{"compound": "AgAuS", "space_group": "P2₁/m", "method": "r2SCAN+rVV10", "magnetic moment [Bohr magnetons per atom]": 0.00}
{"compound": "CsScTe₃", "space_group": "P2₁/c", "method": "r2SCAN meta-GGA", "heat of formation [eV/atom]": -1.19}
{"compound": "Rb2InAlF6", "space_group": "Cm", "method": "r2SCAN+rVV10", "calculated direct gap Eg^dir [eV]": 4.53}
{"compound": "Pd₂CuZn", "space_group": "I4̄m2", "method": "r2SCAN meta-GGA", "heat of formation [eV/atom]": -0.31}
{"compound": "Y₂Cu₂In", "space_group": "P4/mbm", "method": "r2SCAN meta-GGA", "heat of formation [eV/atom]": -0.44}
{"compound": "Pd₃Si", "space_group": "R3̄c", "method": "r2SCAN, for the best-conducting or the mean polarisation", "first plasmon energy Ep (best-conducting or mean polarisation) [eV]": 14.77}
{"compound": "RbTaO₂(OH)₂", "space_group": "Ama2", "method": "r2SCAN meta-GGA", "heat of formation [eV/atom]": -2.13}
{"compound": "ullmannite-type BiIrTe", "method": "r2SCAN meta-GGA", "mh* along the heaviest direction [m0]": 0.30, "energy separation between the highest and second-highest valence bands at the VBM k-point [eV]": 0.67, "minimum energy separation to the next conduction band for states near the CBM [eV]": 0.00, "minimum VB1–VB2 splitting over states near the VBM [eV]": 0.40, "complexity factor for electrons calculated with the r²SCAN functional": 7.3}